Relaxed structures from a DFT study of an O vacancy near the interface of Al2O3 on In-terminated InAs(001)

They can include metastable forms and reference structures, such as a clean host or a free molecule. Learned potentials proposed many of the starting structures, and made any amorphous part.

A periodic cell (Al62As40H2In48O103, charge +1, net moment 1 μB), relaxed in HSE06:
255
Lattice="12.2171 0 0 0 12.2171 0 -0.1269 -0.2775 28.9809" pbc="T T T"
In 3.317 5.514 0.027
O 10.171 10.016 -0.002
In 2.658 0.21 0.288
In 6.312 8.825 0.538
In 8.934 6.16 0.585
In 11.955 9.018 0.572
In 6.154 3.061 0.661
In 9.313 11.825 0.67
As 1.415 4.241 1.443
As 4.464 7.365 1.662
As 4.395 1.501 1.839
As 1.455 10.62 1.783
As 10.767 1.384 1.892
As 7.439 10.646 2.01
As 10.609 7.428 2.118
As 7.555 4.62 2.166
In 3 8.997 3.216
In 2.864 3.011 3.33
In 0.063 5.813 3.265
In 9.158 2.935 3.378
In 5.886 12.179 3.437
In 5.903 6.08 3.518
In 9.042 9.06 3.458
In 0.02 12.095 3.458
As 1.5 7.457 4.793
As 1.489 1.439 4.948
As 7.553 1.424 4.872
As 10.707 4.42 4.896
As 4.402 4.462 4.933
As 4.45 10.51 4.868
As 10.629 10.577 4.919
As 7.512 7.56 4.977
In 6.01 2.938 6.402
In 9.1 5.961 6.363
In 12.152 8.961 6.359
In 2.983 12.065 6.421
In 9.062 12.093 6.421
In 12.139 2.898 6.477
In 2.946 6.012 6.474
In 6.009 9.082 6.478
As 4.517 1.375 7.937
As 7.559 4.456 7.909
As 10.609 7.465 7.919
As 1.433 10.527 7.897
As 10.577 1.39 7.964
As 1.43 4.445 7.98
As 4.524 7.505 7.978
As 7.546 10.593 7.988
In 9.074 8.994 9.444
In 3.006 9.075 9.44
In 12.115 12.042 9.427
In 2.971 2.894 9.455
In 9.047 2.931 9.469
In 6.043 5.942 9.491
In 12.068 5.911 9.495
In 6.032 12.119 9.53
As 1.486 7.462 10.849
As 1.406 1.371 10.965
As 4.52 4.365 10.996
As 7.578 7.462 11.01
As 10.606 10.528 10.954
As 4.475 10.603 11.027
As 7.547 1.452 11.051
As 10.56 4.377 11.077
In 0.009 8.984 12.348
In 2.932 5.92 12.398
In 2.956 -0.043 12.547
In 6.011 9 12.479
In 9.097 12.081 12.47
In 12.088 2.795 12.573
In 9.091 5.969 12.61
In 5.998 2.903 12.652
As 4.369 7.489 13.892
As 10.828 7.474 13.897
As 1.408 10.556 13.947
As 7.489 10.629 13.924
As 1.432 4.395 13.988
As 10.639 1.207 14.188
As 4.453 1.367 14.223
As 7.458 4.513 14.199
In 9.212 9.131 15.137
In 8.759 2.567 15.385
In -0.013 5.911 15.534
In 2.944 9.136 15.48
In 3.159 3.233 15.557
In 5.699 5.983 15.598
H 8.257 7.685 15.663
In 12.012 11.644 15.695
In 5.897 11.85 15.704
O 7.198 1.303 16.016
O 4.732 10.058 16.119
O 10.994 9.88 16.242
O 3.998 4.973 16.492
O 10.864 5.113 16.761
O 6.369 7.508 16.9
O 1.377 6.66 17.003
O 3.746 7.665 17.146
O 1.156 0.061 17.219
Al 5.143 8.719 17.202
O 8.279 9.79 17.232
O 2.385 2.578 17.395
O 8.928 2.636 17.434
Al 7.945 8.05 17.544
O 1.75 9.601 17.452
Al 3.023 6.052 17.555
O 9.736 7.704 17.616
Al 7.262 1.32 17.78
O 11.466 1.791 17.838
Al 9.792 5.929 17.78
Al 10.749 9.159 17.825
O 6.023 0.026 17.931
O 8.154 5.307 17.904
Al 0.924 1.656 17.984
Al 1.357 8.045 18.113
Al 1.858 11.12 18.343
O 8.667 0.43 18.451
Al 8.661 10.921 18.495
Al 8.218 3.732 18.601
O 5.652 9.578 18.609
Al 9.979 1.724 18.717
O 6.731 2.738 18.764
O 10.424 10.635 18.759
O 12.011 8.428 18.893
O 3.413 11.47 18.908
Al 2.924 3.115 19.007
O 2.618 4.856 18.974
Al 5.086 11.205 18.975
O 2.413 7.341 19.338
O 7.548 7.702 19.276
O 5.528 5.086 19.448
O 10.063 5.865 19.521
O 1.581 2.133 19.673
O 0.786 11.51 19.84
O 9.224 2.999 19.882
Al 6.41 6.467 19.857
O 8.017 10.2 19.921
O 4.23 2.627 20.116
Al 5.805 3.507 20.064
Al 11.194 11.481 20.099
Al 6.564 9.119 20.161
O 10.633 0.901 20.319
Al 1.963 5.713 20.418
O 0.252 6.171 20.385
O 5.288 7.769 20.36
Al 11.64 7.813 20.546
Al 3.585 7.889 20.532
O 11.553 3.38 20.555
Al 11.163 5.028 20.58
O 5.549 10.773 20.75
Al 9.098 6.587 20.856
O 9.893 8.137 20.948
Al 0.832 2.791 21.153
O 7.496 6.043 21.218
O 3.004 9.401 21.215
Al 1.571 -0.093 21.354
Al 10.127 2.348 21.369
Al 8.91 9.707 21.378
O 10.596 10.48 21.439
O 3.115 6.501 21.518
O 3.317 0.068 21.602
O 6.724 3.556 21.587
O 5.937 1.074 21.655
Al 4.236 1.63 21.655
O 1.711 4.253 21.66
O 10.168 5.54 21.926
O 7.362 8.79 21.908
Al 4.1 10.635 21.918
O 0.277 8.306 21.953
O 0.903 1.335 22.153
Al 6.591 11.704 22.193
O 8.269 11.141 22.312
O 8.811 1.659 22.392
O 0.847 10.909 22.407
Al 1.681 9.322 22.458
Al 7.098 2.14 22.606
Al 7.103 5.127 22.688
O 3.838 2.69 22.954
O 11.122 2.784 22.954
O 5.309 5.149 22.993
Al 4.102 6.423 22.954
Al 11.424 10.611 22.986
O 4.853 7.94 23.17
O 5.38 10.908 23.157
Al 8.944 0.131 23.445
Al 1.61 4.759 23.393
Al 6.561 8.166 23.369
O 10.813 0.012 23.472
Al 11.947 1.369 23.543
O 8.501 4.382 23.516
O 0.137 5.61 23.581
O 3.023 10.419 23.571
Al 10.377 5.12 23.675
O 7.155 0.56 23.777
O 1.777 8.265 23.815
Al 4.828 3.713 23.923
O 7.249 6.624 23.934
Al 0.025 7.508 23.866
O 2.941 5.688 24.098
O 6.405 2.856 24.177
O 11.489 9.341 24.167
O 10.464 6.832 24.32
Al 4.283 11.327 24.419
O 4.502 0.701 25.012
O 6.58 9.062 24.979
Al 2.615 9.241 25.047
O 8.9 11.323 24.971
O 0.619 1.081 25.127
Al 8.319 3.641 25.11
Al 6.523 1.271 25.332
O 10.051 4.23 25.336
O 4.505 4.439 25.543
Al 7.47 10.458 25.568
Al 7.244 6.398 25.718
O 0.426 7.647 25.72
Al 3.658 6.064 25.797
O 3.483 7.879 25.804
O 4.217 10.204 25.764
O 8.207 2.027 25.894
Al 1.349 2.585 25.852
Al 11.962 9.348 25.9
O 1.407 10.282 25.941
Al 10.376 6.956 26.052
Al 5.139 8.494 26.105
O 7.234 4.637 26.154
O 6.44 11.741 26.223
O 5.593 6.778 26.28
O 11.365 11.022 26.363
Al 0.657 11.892 26.356
O 8.653 7.124 26.483
Al 4.121 1.365 26.598
Al 9.673 11.198 26.575
O 5.661 2.204 26.695
O 2.776 2.346 26.69
Al 5.666 3.981 26.769
O 0.226 3.271 26.948
Al 10.914 4.125 26.85
O 10.657 8.516 26.867
O 11.424 5.807 27.023
O 8.392 10.003 26.984
O 2.414 5.752 27.073
Al 0.826 6.666 27.14
Al 5.112 10.975 27.117
Al 8.752 1.839 27.615
O 4.038 -0.034 27.733
O 9.462 0.23 27.735
O 5.518 9.37 27.684
Al 9.079 8.611 27.792
O 0.951 0.462 27.926
O 10.14 2.913 27.887
H 9.211 5.088 28.106
O 5.028 4.271 28.386
O 0.942 7.619 28.546
O 7.564 1.781 28.835
In 11.994 2.158 28.812
O 7.988 7.746 28.929

A periodic cell (Al62As40H2In48O103), relaxed in HSE06:
255
Lattice="12.2171 0 0 0 12.2171 0 -0.1269 -0.2775 28.9809" pbc="T T T"
In 3.328 5.521 0.04
O 10.182 10.054 0.033
In 2.694 0.22 0.287
In 6.332 8.825 0.521
In 6.167 3.07 0.637
In 8.942 6.175 0.577
In 11.965 9.049 0.572
In 9.315 11.869 0.658
As 1.421 4.24 1.439
As 4.481 7.378 1.663
As 4.417 1.514 1.845
As 1.48 10.631 1.787
As 10.797 1.429 1.851
As 7.452 10.66 2.002
As 10.624 7.436 2.113
As 7.557 4.626 2.164
In 0.079 5.818 3.25
In 3.009 9.001 3.217
In 2.87 3.021 3.325
In 5.904 -0.034 3.435
In 9.173 2.945 3.36
In 9.052 9.072 3.44
In 0.018 12.117 3.43
In 5.906 6.079 3.518
As 1.506 7.463 4.795
As 1.488 1.446 4.943
As 7.567 1.436 4.869
As 10.713 4.432 4.889
As 4.402 4.468 4.941
As 4.457 10.519 4.869
As 10.636 10.593 4.909
As 7.518 7.572 4.969
In 12.155 8.973 6.349
In 6.016 2.942 6.4
In 9.1 5.968 6.355
In 2.98 12.069 6.415
In 9.064 12.099 6.418
In 12.135 2.905 6.472
In 2.942 6.017 6.481
In 6.012 9.086 6.476
As 4.515 1.378 7.933
As 7.562 4.463 7.91
As 10.61 7.473 7.912
As 1.432 10.533 7.9
As 10.573 1.398 7.968
As 1.421 4.45 7.986
As 4.523 7.514 7.983
As 7.544 10.601 7.991
In 9.073 8.995 9.441
In 3.001 9.079 9.45
In 12.11 12.048 9.429
In 2.962 2.89 9.453
In 9.039 2.934 9.48
In 6.039 5.944 9.492
In 12.056 5.919 9.501
In 6.021 12.123 9.535
As 1.474 7.468 10.858
As 1.397 1.374 10.973
As 4.512 4.361 10.987
As 7.579 7.462 11.007
As 10.6 10.53 10.953
As 4.465 10.612 11.042
As 7.527 1.461 11.063
As 10.548 4.384 11.09
In 2.922 5.911 12.394
In 0.002 8.995 12.365
In 6.014 8.999 12.477
In 9.084 12.079 12.468
In 2.928 -0.046 12.572
In 12.079 2.8 12.587
In 9.066 5.966 12.634
In 5.968 2.909 12.673
As 4.365 7.483 13.868
As 10.819 7.472 13.902
As 7.481 10.631 13.929
As 1.437 4.39 14.002
As 1.384 10.561 13.981
As 10.617 1.209 14.184
As 4.402 1.392 14.25
As 7.405 4.532 14.223
In 9.2 9.126 15.147
In 8.719 2.567 15.359
In -0.01 5.911 15.539
In 2.936 9.106 15.48
In 3.119 3.25 15.649
In 5.608 5.99 15.653
H 8.236 7.68 15.653
In 11.983 11.673 15.738
In 5.853 11.856 15.688
O 7.162 1.298 15.998
O 4.729 10.054 16.101
O 10.982 9.882 16.25
O 3.944 4.984 16.59
O 10.846 5.089 16.727
O 6.372 7.495 16.924
O 1.345 6.663 17.021
O 3.768 7.657 17.048
O 1.167 0.06 17.227
Al 5.151 8.723 17.187
O 8.286 9.762 17.242
O 8.894 2.626 17.404
O 1.719 9.588 17.428
O 2.321 2.579 17.46
O 9.742 7.684 17.597
Al 7.949 8.024 17.558
Al 2.987 6.098 17.68
Al 7.218 1.31 17.764
O 11.417 1.691 17.761
Al 9.787 5.904 17.76
Al 10.734 9.151 17.831
O 5.98 0.022 17.919
O 8.145 5.293 17.886
Al 0.872 1.633 18.038
Al 1.316 8.05 18.119
Al 1.854 11.097 18.327
O 8.625 0.411 18.419
Al 8.653 10.907 18.496
Al 8.178 3.715 18.576
O 5.678 9.568 18.596
Al 9.941 1.694 18.666
O 6.684 2.736 18.736
O 10.413 10.63 18.757
O 11.996 8.441 18.925
O 3.407 11.412 18.91
Al 5.084 11.182 18.978
Al 2.823 3.087 19.098
O 2.557 4.832 19.075
O 2.497 7.349 19.218
O 7.578 7.672 19.302
O 5.513 5.086 19.441
O 10.047 5.873 19.499
O 1.478 2.097 19.733
O 9.158 2.937 19.845
O 0.79 11.467 19.822
Al 6.394 6.459 19.87
O 8.024 10.185 19.926
O 4.196 2.607 20.13
Al 5.767 3.5 20.056
Al 11.206 11.461 20.092
Al 6.566 9.114 20.175
O 10.625 0.879 20.266
O 5.285 7.769 20.344
O 11.508 3.412 20.382
O 0.256 6.192 20.392
Al 3.574 7.855 20.501
Al 11.154 5.053 20.562
Al 1.901 5.563 20.578
Al 11.639 7.821 20.585
O 5.565 10.74 20.747
Al 9.063 6.615 20.809
O 9.891 8.148 20.951
O 7.476 6.059 21.234
O 3.01 9.362 21.22
Al 1.631 -0.15 21.316
Al 10.117 2.325 21.282
Al 0.633 2.74 21.284
Al 8.916 9.712 21.391
O 10.616 10.469 21.442
O 3.08 6.494 21.498
O 3.377 0.009 21.582
O 5.969 1.067 21.619
O 6.709 3.568 21.57
Al 4.249 1.596 21.658
O 1.598 4.185 21.756
O 10.154 5.582 21.901
O 7.36 8.801 21.929
Al 4.132 10.579 21.927
O 0.29 8.283 21.997
O 1.032 1.238 22.167
Al 6.61 11.712 22.193
O 8.295 11.171 22.297
O 8.85 1.713 22.414
O 0.881 10.868 22.388
Al 1.712 9.294 22.491
Al 7.106 2.157 22.586
O 11.344 2.657 22.668
Al 7.074 5.156 22.703
O 3.919 2.645 22.969
O 5.273 5.172 22.974
Al 4.027 6.421 22.966
Al 11.458 10.605 22.985
O 4.832 7.93 23.142
O 5.412 10.899 23.158
Al 8.974 0.157 23.438
Al 6.537 8.172 23.389
O 10.844 0.009 23.457
Al 12.074 1.291 23.523
O 8.505 4.444 23.496
Al 1.448 4.541 23.601
O 0.065 5.626 23.579
O 3.06 10.387 23.576
Al 10.343 5.257 23.671
O 7.168 0.589 23.758
Al 4.833 3.737 23.917
Al 0.042 7.499 23.86
O 1.804 8.25 23.865
O 7.224 6.641 23.984
O 2.837 5.663 24.066
O 6.44 2.907 24.165
O 11.534 9.356 24.186
O 10.433 6.927 24.332
Al 4.312 11.313 24.42
O 4.544 0.687 25.015
O 6.587 9.096 24.982
O 8.921 11.352 24.959
O 0.67 1.031 25.117
Al 8.319 3.657 25.071
Al 2.689 9.219 25.073
Al 6.525 1.297 25.32
O 10.083 4.213 25.255
O 4.534 4.557 25.531
Al 1.379 2.72 25.639
Al 7.498 10.478 25.569
Al 3.44 5.997 25.732
O 0.394 7.606 25.739
Al 7.336 6.443 25.783
O 3.586 7.805 25.793
O 4.232 10.191 25.778
O 8.212 2.04 25.868
Al 12.016 9.365 25.913
O 1.458 10.25 25.971
Al 10.467 7.014 26.072
O 7.282 4.659 26.152
Al 5.22 8.47 26.19
O 6.472 11.765 26.225
O 11.411 11.041 26.356
Al 0.716 11.907 26.352
O 5.847 6.892 26.549
O 8.76 7.156 26.529
Al 4.103 1.417 26.564
O 5.645 2.276 26.649
O 2.738 2.36 26.612
Al 9.718 11.223 26.553
Al 5.688 4.066 26.761
Al 10.946 4.089 26.771
O 0.234 3.208 26.897
O 10.739 8.555 26.938
O 11.407 5.777 27.038
O 8.447 10.013 26.965
O 2.339 5.721 27.091
Al 5.122 11.023 27.106
Al 0.782 6.642 27.187
Al 8.757 1.856 27.584
O 4.052 0.019 27.717
O 9.484 0.253 27.715
O 5.524 9.446 27.729
O 10.13 2.94 27.843
Al 9.123 8.633 27.808
O 0.974 0.417 27.96
H 9.137 5.051 28.123
O 5.029 4.285 28.386
O 0.943 7.599 28.583
In 12.03 2.15 28.712
O 7.564 1.775 28.805
O 8.035 7.788 28.964
